1. tetragonal ordered ZnSe0.5S0.5 in P-4m2, no. 115: r2SCAN meta-GGA density 4.76 g/cm^3, signed distance to the hull of all other phases (positive above) 10 meV per atom, cohesive energy E_c 3.01 eV per atom